GaNi$_6$Mg (space group P4/mmm, no. 123) by DFT (PBEsol) -> polycrystalline shear wave velocity 3.123 km s⁻¹, θ$_D$ from the mean sound velocity 462.9 K
MgNi$_8$ (space group I4/mmm, no. 139) by DFT (PBEsol) -> polycrystalline shear wave velocity 3.308 km s⁻¹, θ$_D$ from the mean sound velocity 495.3 K